Within LAK on r2SCAN geometries, an O atom (bonded to 2 In and 2 Ga; 2.78 Å from the defect) at an O vacancy holding one H (charge +1; as H on metal; the missing O was bonded to 3 In and 1 Ga; nearest metals Ga at 1.8 Å, In at 2.3 Å, In at 2.4 Å, Ga at 3.2 Å and In at 3.3 Å) in indium gallium oxide (amorphous, 1 In per 1 Ga) (remark: such values missed their lab check; a learned potential made the glass; the sign means little, as η is near 1) is found to have a ¹⁷O quadrupole coupling C_Q (eQV_zz/h) of 2.31 MHz.
An O atom (bonded to 3 Ga; 3.58 Å from the defect) at interstitial H (charge -1; as a hydroxyl; nearest metals Ga at 2.3 Å, Zn at 2.5 Å, Ga at 2.8 Å, Zn at 2.8 Å and Ga at 2.9 Å) in non-crystalline In–Ga–Zn oxide with [In]:[Ga]:[Zn] = 1:3:2 was studied in HSE06 on r2SCAN geometries (remark: such values missed their lab check; a learned potential made the glass; metals trap two of the electrons, and in HSE06 such forms are almost never as stable as charge +1; the sign means little, as η is near 1), where its ¹⁷O quadrupole coupling C_Q (eQV_zz/h) equals 3.87 MHz.
An O atom (bonded to 2 Ga and 1 Zn; 3.24 Å from the defect) at interstitial H (charge +1; as a hydroxyl; nearest metals Ga at 2.3 Å, Zn at 2.6 Å, Ga at 2.7 Å, Zn at 2.9 Å and Zn at 3.1 Å) in gallium zinc oxide (amorphous, 1 Ga per 5 Zn) was studied in HSE06 on r2SCAN geometries (remark: such values missed their lab check; a learned potential made the glass), where its ¹⁷O quadrupole coupling C_Q (eQV_zz/h) equals 5.60 MHz.
Within HSE06 on r2SCAN geometries, an O atom (bonded to 2 In, 1 Ga and 1 Zn; to 1 In, 1 Ga and 1 Zn without the defect; 2.62 Å from the defect) at interstitial H (charge -1; as a hydroxyl; nearest metals In at 2.5 Å, Ga at 2.5 Å, Ga at 2.6 Å, Zn at 2.6 Å and In at 3.1 Å) in InGaZnO$_4$ in a low-density amorphous state at 5.53 g/cm³ (remark: such values missed their lab check; a learned potential made the glass; metals trap two of the electrons, and in HSE06 such forms are almost never as stable as charge +1; includes a lasting rearrangement of the glass; the sign means little, as η is near 1) is found to have a ¹⁷O quadrupole coupling C_Q (eQV_zz/h) of 2.73 MHz.
An O atom (bonded to 1 In and 3 Zn; 2.98 Å from the defect) at an O vacancy (charge 0; the missing O was bonded to 1 In and 3 Zn; nearest metals Zn at 1.7 Å, Zn at 1.9 Å, In at 2.2 Å, Zn at 2.4 Å and Zn at 3.1 Å) in indium zinc oxide (amorphous, 1 In per 3 Zn) was studied in HSE06 on r2SCAN geometries (remark: such values missed their lab check; a learned potential made the glass; it may ionize in a larger cell; the sign means little, as η is near 1), where its ¹⁷O quadrupole coupling C_Q (eQV_zz/h) equals -1.66 MHz.
An O atom (bonded to 4 In; 2.75 Å from the defect) at an O vacancy (charge 0; the missing O was bonded to 4 In; nearest metals In at 1.8 Å, In at 2.2 Å, In at 2.9 Å, In at 3.0 Å and In at 3.1 Å) in amorphous In2O3 was studied in LAK on r2SCAN geometries (remark: such values missed their lab check; a learned potential made the glass; it may ionize in a larger cell; includes a lasting rearrangement of the glass), where its ¹⁷O quadrupole coupling C_Q (eQV_zz/h) equals -1.68 MHz.
Within r²SCAN, an O atom (bonded to 1 In and 3 Zn at 1.93 to 2.11 Å) in non-crystalline In–Ga–Zn oxide with [In]:[Ga]:[Zn] = 1:1:2 (quenched sample no. 6, free of defects) (remark: such values missed their lab check; a learned potential made the glass) is found to have a ¹⁷O quadrupole coupling C_Q (eQV_zz/h) of -2.63 MHz and a η (EFG) of 0.68.
Within r²SCAN, an O atom (bonded to 1 Ga and 2 Zn at 1.81 to 1.94 Å) in gallium zinc oxide (amorphous, 2 Ga per 1 Zn) (quenched sample no. 1, free of defects) (remark: such values missed their lab check; a learned potential made the glass) is found to have a ¹⁷O quadrupole coupling C_Q (eQV_zz/h) of 5.13 MHz and a η (EFG) of 0.76.
Within HSE06 on r2SCAN geometries, an O atom (bonded to 2 In, 1 Ga and 1 Zn; to 1 In, 1 Ga and 1 Zn without the defect; 2.64 Å from the defect) at interstitial H (charge -1; as H on metal; nearest metals Ga at 1.6 Å, In at 2.2 Å, Zn at 3.2 Å, Zn at 3.3 Å and Zn at 3.3 Å) in non-crystalline In–Ga–Zn oxide with [In]:[Ga]:[Zn] = 3:1:2 (remark: such values missed their lab check; a learned potential made the glass; usually not the lowest form at this charge) is found to have a ¹⁷O quadrupole coupling C_Q (eQV_zz/h) of 1.53 MHz.
An O atom (bonded to 1 In and 2 Ga; 3.73 Å from the defect) at interstitial H (charge -1; as a hydroxyl; nearest metals In at 2.6 Å, In at 2.6 Å, In at 2.7 Å, Ga at 2.8 Å and Ga at 2.9 Å) in indium gallium oxide (amorphous, 3 In per 1 Ga) was studied in r²SCAN (remark: such values missed their lab check; a learned potential made the glass; it may ionize in a larger cell; metals trap two of the electrons, and in HSE06 such forms are almost never as stable as charge +1), where its ¹⁷O quadrupole coupling C_Q (eQV_zz/h) equals 5.98 MHz and its η (EFG) equals 0.57.
An O atom (bonded to 2 In, 1 Ga and 1 Zn; 2.64 Å from the defect) at interstitial H (charge +1; as a hydroxyl; nearest metals In at 2.4 Å, In at 2.6 Å, Ga at 2.6 Å, Ga at 2.6 Å and Zn at 2.7 Å) in non-crystalline In–Ga–Zn oxide with [In]:[Ga]:[Zn] = 3:2:1 was studied in LAK on r2SCAN geometries (remark: such values missed their lab check; a learned potential made the glass), where its ¹⁷O quadrupole coupling C_Q (eQV_zz/h) equals -2.91 MHz.
An O atom (bonded to 1 Ga and 2 Zn at 1.80 to 1.96 Å) in amorphous Ga-Zn oxide (Ga:Zn = 1:1) (defect-free, quenched sample 2) was studied in r²SCAN (remark: such values missed their lab check; a learned potential made the glass; the sign means little, as η is near 1), where its ¹⁷O quadrupole coupling C_Q (eQV_zz/h) equals -4.39 MHz and its η (EFG) equals 1.
An O atom (bonded to 4 In; 2.74 Å from the defect) at an O vacancy holding one H (charge +1; as H on metal; the missing O was bonded to 3 In and 1 Zn; nearest metals In at 1.9 Å, Zn at 2.0 Å, In at 2.5 Å, In at 3.1 Å and Zn at 3.5 Å) in non-crystalline In–Ga–Zn oxide with [In]:[Ga]:[Zn] = 4:2:3 was studied in HSE06 on r2SCAN geometries (remark: such values missed their lab check; a learned potential made the glass), where its ¹⁷O quadrupole coupling C_Q (eQV_zz/h) equals -2.52 MHz.
An O atom (bonded to 2 In and 1 Ga; 2.88 Å from the defect) at an O vacancy holding two H (charge +2; as one H on metal and a hydroxyl; the missing O was bonded to 2 In and 2 Zn; nearest metals In at 2.0 Å, Zn at 2.2 Å, In at 2.4 Å, Zn at 2.7 Å and Zn at 3.1 Å) in non-crystalline In–Ga–Zn oxide with [In]:[Ga]:[Zn] = 3:1:1 was studied in HSE06 on r2SCAN geometries (remark: such values missed their lab check; a learned potential made the glass), where its ¹⁷O quadrupole coupling C_Q (eQV_zz/h) equals 4.55 MHz.
An O atom (bonded to 3 In and 2 Zn at 2.05 to 2.33 Å) in indium zinc oxide (amorphous, 1 In per 2 Zn) (quenched sample no. 1, free of defects) was studied in r2SCAN with semicore states (remark: such values missed their lab check; a learned potential made the glass), where its ¹⁷O quadrupole coupling C_Q (eQV_zz/h) equals -2.44 MHz.
An O atom (bonded to 1 In and 3 Zn at 1.93 to 2.21 Å) in non-crystalline In–Ga–Zn oxide with [In]:[Ga]:[Zn] = 1:3:6 (quenched sample no. 3, free of defects) was studied in HSE06 on r2SCAN geometries (remark: such values missed their lab check; a learned potential made the glass), where its ¹⁷O quadrupole coupling C_Q (eQV_zz/h) equals 2.36 MHz.
Within r²SCAN, an O atom (bonded to 4 Zn at 1.89 to 2.03 Å) (the lower in coupling of 2 such) in non-crystalline In–Ga–Zn oxide with [In]:[Ga]:[Zn] = 5:1:6 (quenched sample no. 2, free of defects) (remark: such values missed their lab check; a learned potential made the glass) is found to have a ¹⁷O quadrupole coupling C_Q (eQV_zz/h) of -1.06 MHz and a η (EFG) of 0.24.
An O atom (bonded to 3 Ga at 1.90 to 1.98 Å) in amorphous Ga-Zn oxide (Ga:Zn = 5:1) (defect-free, quenched sample 2) was studied in LAK on r2SCAN geometries (remark: such values missed their lab check; a learned potential made the glass), where its ¹⁷O quadrupole coupling C_Q (eQV_zz/h) equals 5.62 MHz.
Within LAK on r2SCAN geometries, an O atom (bonded to 1 In and 3 Zn; 3.57 Å from the defect) at interstitial H (charge -1; as H on metal; nearest metals Zn at 1.8 Å, In at 1.8 Å, Zn at 3.0 Å, Ga at 3.0 Å and In at 3.0 Å) in non-crystalline In–Ga–Zn oxide with [In]:[Ga]:[Zn] = 2:1:2 (remark: such values missed their lab check; a learned potential made the glass; usually not the lowest form at this charge; includes a lasting rearrangement of the glass) is found to have a ¹⁷O quadrupole coupling C_Q (eQV_zz/h) of -1.99 MHz.
Within LAK on r2SCAN geometries, an O atom (bonded to 3 Ga at 1.85 to 1.92 Å) (the lower in coupling of 2 such) in amorphous Ga2O3 (defect-free, quenched sample 4) (remark: such values missed their lab check; a learned potential made the glass) is found to have a ¹⁷O quadrupole coupling C_Q (eQV_zz/h) of 5.42 MHz.
An O atom (bonded to 3 In and 1 Ga; to 2 In and 1 Ga without the defect; 2.83 Å from the defect) at interstitial H (charge -1; as H on metal; nearest metals Ga at 1.6 Å, In at 2.1 Å, Ga at 2.9 Å, Ga at 3.3 Å and Ga at 3.7 Å) in non-crystalline In–Ga–Zn oxide with [In]:[Ga]:[Zn] = 2:1:1 was studied in LAK on r2SCAN geometries (remark: such values missed their lab check; a learned potential made the glass; usually not the lowest form at this charge; includes a lasting rearrangement of the glass), where its ¹⁷O quadrupole coupling C_Q (eQV_zz/h) equals 3.04 MHz.
Within LAK on r2SCAN geometries, an O atom (bonded to 1 In and 3 Zn at 1.88 to 2.25 Å) in indium zinc oxide (amorphous, 1 In per 1 Zn) (quenched sample no. 4, free of defects) (remark: such values missed their lab check; a learned potential made the glass) is found to have a ¹⁷O quadrupole coupling C_Q (eQV_zz/h) of -1.89 MHz.
An O atom (bonded to 2 In and 1 Ga; 3.39 Å from the defect) at interstitial H (charge -1; as H on metal; nearest metals Ga at 1.6 Å, Ga at 2.5 Å, In at 2.7 Å, Ga at 2.9 Å and Ga at 3.4 Å) in non-crystalline In–Ga–Zn oxide with [In]:[Ga]:[Zn] = 1:4:1 was studied in LAK on r2SCAN geometries (remark: such values missed their lab check; a learned potential made the glass; usually not the lowest form at this charge), where its ¹⁷O quadrupole coupling C_Q (eQV_zz/h) equals 4.89 MHz.
An O atom (bonded to 1 In and 2 Ga; 2.65 Å from the defect) at interstitial H (charge -1; as a hydroxyl; nearest metals Ga at 2.5 Å, In at 2.6 Å, Ga at 2.7 Å, Ga at 3.0 Å and Ga at 3.1 Å) in indium gallium oxide (amorphous, 1 In per 5 Ga) was studied in HSE06 on r2SCAN geometries (remark: such values missed their lab check; a learned potential made the glass; metals trap two of the electrons, and in HSE06 such forms are almost never as stable as charge +1), where its ¹⁷O quadrupole coupling C_Q (eQV_zz/h) equals 6.19 MHz.
Within r²SCAN, an O atom (bonded to 3 In and 1 Ga; to 3 In without the defect; 2.66 Å from the defect) at interstitial H (charge -1; as H on metal; nearest metals In at 1.8 Å, Zn at 2.1 Å, In at 2.6 Å, Zn at 2.8 Å and In at 3.0 Å) in non-crystalline In–Ga–Zn oxide with [In]:[Ga]:[Zn] = 4:1:1 (remark: such values missed their lab check; a learned potential made the glass; usually not the lowest form at this charge) is found to have a ¹⁷O quadrupole coupling C_Q (eQV_zz/h) of -1.32 MHz and a η (EFG) of 0.62.
Within HSE06 on r2SCAN geometries, an O atom (bonded to 1 Ga and 2 Zn; 1.62 Å from the defect) at interstitial H (charge -1; as a hydroxyl; nearest metals Ga at 2.4 Å, Zn at 2.6 Å, Zn at 2.6 Å, In at 2.8 Å and Ga at 2.9 Å) in amorphous In-Ga-Zn oxide (In:Ga:Zn = 2:2:1) (remark: such values missed their lab check; a learned potential made the glass; it may ionize in a larger cell; metals trap two of the electrons, and in HSE06 such forms are almost never as stable as charge +1) is found to have a ¹⁷O quadrupole coupling C_Q (eQV_zz/h) of -3.82 MHz.
An O atom (bonded to 3 Zn; 4.00 Å from the defect) at an O vacancy holding two H (charge +2; as one H on metal and a hydroxyl; the missing O was bonded to 1 In and 3 Zn; nearest metals Zn at 1.7 Å, Zn at 2.2 Å, Zn at 2.2 Å, In at 2.5 Å and Zn at 3.0 Å) in non-crystalline In–Ga–Zn oxide with [In]:[Ga]:[Zn] = 2:1:3 was studied in LAK on r2SCAN geometries (remark: such values missed their lab check; a learned potential made the glass), where its ¹⁷O quadrupole coupling C_Q (eQV_zz/h) equals -1.97 MHz.
Within HSE06 on r2SCAN geometries, an O atom (bonded to 4 In; 3.55 Å from the defect) at interstitial H (charge -1; as a hydroxyl; nearest metals In at 2.5 Å, In at 2.8 Å, In at 2.8 Å, In at 3.1 Å and In at 3.4 Å) in amorphous In-Zn oxide (In:Zn = 2:1) (remark: such values missed their lab check; a learned potential made the glass; metals trap two of the electrons, and in HSE06 such forms are almost never as stable as charge +1; includes a lasting rearrangement of the glass) is found to have a ¹⁷O quadrupole coupling C_Q (eQV_zz/h) of -2.03 MHz.
Within LAK on r2SCAN geometries, an O atom (bonded to 2 In and 1 Ga; 2.03 Å from the defect) at an O vacancy (charge 0; the missing O was bonded to 4 In; nearest metals In at 1.9 Å, In at 2.1 Å, In at 2.2 Å, Ga at 3.3 Å and In at 3.6 Å) in indium gallium oxide (amorphous, 1 In per 2 Ga) (remark: such values missed their lab check; a learned potential made the glass) is found to have a ¹⁷O quadrupole coupling C_Q (eQV_zz/h) of 4.64 MHz.
Within LAK on r2SCAN geometries, an O atom (bonded to 1 In and 2 Ga at 1.84 to 2.18 Å) in amorphous In-Ga-Zn oxide (In:Ga:Zn = 1:2:1) (defect-free, quenched sample 2) (remark: such values missed their lab check; a learned potential made the glass) is found to have a ¹⁷O quadrupole coupling C_Q (eQV_zz/h) of 4.63 MHz.
Within HSE06 on r2SCAN geometries, an O atom (bonded to 4 Zn at 1.98 to 2.00 Å) in non-crystalline In–Ga–Zn oxide with [In]:[Ga]:[Zn] = 1:1:4 (quenched sample no. 4, free of defects) (remark: such values missed their lab check; a learned potential made the glass; the sign means little, as η is near 1) is found to have a ¹⁷O quadrupole coupling C_Q (eQV_zz/h) of 1.81 MHz.